First-principles data

| crystal | space group | system | method | remark | result |
|---|---|---|---|---|---|
| tetragonal lead titanate | P4mm, No. 99 | $\mathrm{Zn_{i}}$, using elemental reference phases for the atomic chemical potentials | r2SCAN with HSE06 band edges | a lower state may be missing; not checked against measurements | formation energy ΔE$_{f}$ with the Fermi level at the center of the bandgap 1.07 eV; most stable charge state with the Fermi level at midgap 2 e |
| Al7BN8 | Cm | P on Al's site, an ordered alloy, on the 4b site with 4 N neighbours at a mean 1.88 Å, with the pure elements as reservoirs | HSE06 | a lower state may be missing; not checked against measurements | formation energy ΔE$_{f}$ with the Fermi level at the center of the bandgap 1.90 eV; most stable charge state with the Fermi level at midgap 2 e; E$_{f}$(q = +2, E$_{F}$ = E$_{VBM}$) -3.16 eV |
| silicon (Si) | - | $\mathrm{Li_{i}}$, using elemental reference phases for the atomic chemical potentials | r2SCAN with HSE06 band edges | a lower state may be missing; not checked against measurements | formation energy ΔE$_{f}$ with the Fermi level at the center of the bandgap -0.05 eV; most stable charge state with the Fermi level at midgap 1 e |
| HfZrO4 | Cmmm | La on Zr's site, with the pure elements as reservoirs | rev-vdW-DF2 with HSE06 band edges | not checked against measurements | formation energy ΔE$_{f}$ with the Fermi level at the center of the bandgap 1.88 eV; most stable charge state with the Fermi level at midgap -1 e |
| aluminum nitride (AlN) | - | $\mathrm{Be_{Al}}$, using elemental reference phases for the atomic chemical potentials | HSE06 | not checked against measurements | formation energy ΔE$_{f}$ with the Fermi level at the center of the bandgap 1.73 eV; most stable charge state with the Fermi level at midgap -1 e; E$_{f}$(q = 0, E$_{F}$ = E$_{VBM}$) 3.53 eV; E$_{f}$(q = -1, E$_{F}$ = E$_{VBM}$) 4.53 eV |
| zinc-blende GeSi | - | $\mathrm{Sn_{Ge}}$, using elemental reference phases for the atomic chemical potentials | HSE06 | not checked against measurements | formation energy ΔE$_{f}$ with the Fermi level at the center of the bandgap 0.55 eV; most stable charge state with the Fermi level at midgap 0.00 e; E$_{f}$(q = 0, E$_{F}$ = E$_{VBM}$) 0.55 eV |
| cubic boron arsenide | - | $\mathrm{Li_{i}}$, using elemental reference phases for the atomic chemical potentials | rev-vdW-DF2 with HSE06 band edges | a lower state may be missing; not checked against measurements | formation energy ΔE$_{f}$ with the Fermi level at the center of the bandgap 1.05 eV; most stable charge state with the Fermi level at midgap 1 e |
| GeSi$_{3}$ | P-4m2, No. 115 | $\mathrm{Au_{Ge}}$, ordered alloy, chemical potentials referenced to the elemental phases | r2SCAN with HSE06 band edges | not checked against measurements | formation energy ΔE$_{f}$ with the Fermi level at the center of the bandgap 1.59 eV; most stable charge state with the Fermi level at midgap 0.00 e |
| Ta3N5 | Cmcm | Cr on Ta's site, on the 8f site with 6 N neighbours at a mean 2.09 Å, with the pure elements as reservoirs | r2SCAN with HSE06 band edges | not checked against measurements | formation energy ΔE$_{f}$ with the Fermi level at the center of the bandgap 3.60 eV; most stable charge state with the Fermi level at midgap -1 e |
| rhombohedral bismuth telluride | - | $\mathrm{Cr_{Bi}}$, using elemental reference phases for the atomic chemical potentials | r2SCAN+rVV10 with HSE06 band edges | not checked against measurements | formation energy ΔE$_{f}$ with the Fermi level at the center of the bandgap 0.01 eV; most stable charge state with the Fermi level at midgap 0.00 e |
| h-boron nitride | P6$_{3}$/mmc, No. 194 | $\mathrm{Au_{B}}$, using elemental reference phases for the atomic chemical potentials | HSE06 | not checked against measurements | formation energy ΔE$_{f}$ with the Fermi level at the center of the bandgap 10.53 eV; most stable charge state with the Fermi level at midgap 0.00 e; E$_{f}$(q = +1, E$_{F}$ = E$_{VBM}$) 9.70 eV; E$_{f}$(q = 0, E$_{F}$ = E$_{VBM}$) 10.53 eV; E$_{f}$(q = -1, E$_{F}$ = E$_{VBM}$) 13.47 eV; E$_{f}$(q = -2, E$_{F}$ = E$_{VBM}$) 17.10 eV |
| 2H-molybdenum disulfide | - | $\mathrm{C_{Mo}}$, using elemental reference phases for the atomic chemical potentials | HSE06 | a hybrid suits this metal reservoir poorly; not checked against measurements | formation energy ΔE$_{f}$ with the Fermi level at the center of the bandgap 7.76 eV; most stable charge state with the Fermi level at midgap -1 e; E$_{f}$(q = 0, E$_{F}$ = E$_{VBM}$) 8.02 eV; E$_{f}$(q = -1, E$_{F}$ = E$_{VBM}$) 8.49 eV; E$_{f}$(q = -2, E$_{F}$ = E$_{VBM}$) 9.66 eV |
| cubic boron phosphide | - | $\mathrm{Cr_{i}}$, using elemental reference phases for the atomic chemical potentials | HSE06 | a lower state may be missing; a hybrid suits this metal reservoir poorly; not checked against measurements | formation energy ΔE$_{f}$ with the Fermi level at the center of the bandgap 4.43 eV; most stable charge state with the Fermi level at midgap 0.00 e; E$_{f}$(q = +2, E$_{F}$ = E$_{VBM}$) 3.56 eV; E$_{f}$(q = +1, E$_{F}$ = E$_{VBM}$) 3.65 eV; E$_{f}$(q = 0, E$_{F}$ = E$_{VBM}$) 4.43 eV |
| zinc-blende silicon carbide | - | $\mathrm{Mn_{Si}}$, using elemental reference phases for the atomic chemical potentials | rev-vdW-DF2 with HSE06 band edges | not checked against measurements | formation energy ΔE$_{f}$ with the Fermi level at the center of the bandgap 2.41 eV; most stable charge state with the Fermi level at midgap 1 e |
| monoclinic hafnium oxide | - | $\mathrm{Co_{i}}$, using elemental reference phases for the atomic chemical potentials | rev-vdW-DF2 with HSE06 band edges | a lower state may be missing; not checked against measurements | formation energy ΔE$_{f}$ with the Fermi level at the center of the bandgap 2.63 eV; most stable charge state with the Fermi level at midgap 2 e |
| B-tantalum pentoxide | - | $\mathrm{Cl_{O}}$, Wyckoff site 4e with 2 Ta neighbors at an average distance of 1.91 Å, chemical potentials set to those of the pure elements | r2SCAN with HSE06 band edges | not converged with the cell's size; not checked against measurements | formation energy ΔE$_{f}$ with the Fermi level at the center of the bandgap 1.99 eV; most stable charge state with the Fermi level at midgap 1 e |
| α-tin monoxide | P4/nmm, No. 129 | $\mathrm{Sr_{Sn}}$, using elemental reference phases for the atomic chemical potentials | rev-vdW-DF2 with HSE06 band edges | an unsure finite-size correction; not checked against measurements | formation energy ΔE$_{f}$ with the Fermi level at the center of the bandgap -2.70 eV; most stable charge state with the Fermi level at midgap 0.00 e |
| ZnTe | F-43m | Co on Zn's site, with the pure elements as reservoirs | r2SCAN+rVV10 with HSE06 band edges | not checked against measurements | formation energy ΔE$_{f}$ with the Fermi level at the center of the bandgap 1.14 eV; most stable charge state with the Fermi level at midgap 0.00 e |
| B4C | Cm | O on C's site, on the 2a site with 4 B neighbours at a mean 1.56 Å, with the pure elements as reservoirs | rev-vdW-DF2 with HSE06 band edges | not checked against measurements | formation energy ΔE$_{f}$ with the Fermi level at the center of the bandgap -1.67 eV; most stable charge state with the Fermi level at midgap 0.00 e |
| indium phosphide (InP) | - | vanadium replacing indium, using elemental reference phases for the atomic chemical potentials | HSE06 | a hybrid suits this metal reservoir poorly; not checked against measurements | formation energy ΔE$_{f}$ with the Fermi level at the center of the bandgap -0.31 eV; most stable charge state with the Fermi level at midgap 0.00 e; E$_{f}$(q = 0, E$_{F}$ = E$_{VBM}$) -0.31 eV |
| 2H-molybdenum diselenide | - | $\mathrm{P_{i}}$, using elemental reference phases for the atomic chemical potentials | r2SCAN+rVV10 with HSE06 band edges | a lower state may be missing; not checked against measurements | formation energy ΔE$_{f}$ with the Fermi level at the center of the bandgap 2.46 eV; most stable charge state with the Fermi level at midgap -1 e |
| monoclinic arsenic triselenide | P2$_{1}$/c, No. 14 | $\mathrm{Cl_{Se}}$, Wyckoff site 4e with 2 As neighbors at an average distance of 2.41 Å, chemical potentials set to those of the pure elements | r2SCAN+rVV10 with HSE06 band edges | not checked against measurements | formation energy ΔE$_{f}$ with the Fermi level at the center of the bandgap -0.02 eV; most stable charge state with the Fermi level at midgap 0.00 e |
| tetragonal BaTiO3 | P4mm | Hf on Ba's site, with the pure elements as reservoirs | rev-vdW-DF2 with HSE06 band edges | the perfect host is probably unstable at 0 K; not checked against measurements | formation energy ΔE$_{f}$ with the Fermi level at the center of the bandgap -1.08 eV; most stable charge state with the Fermi level at midgap 2 e |
| zinc oxide (ZnO) | - | vanadium replacing zinc, using elemental reference phases for the atomic chemical potentials | r2SCAN with HSE06 band edges | not checked against measurements | formation energy ΔE$_{f}$ with the Fermi level at the center of the bandgap -2.89 eV; most stable charge state with the Fermi level at midgap 2 e |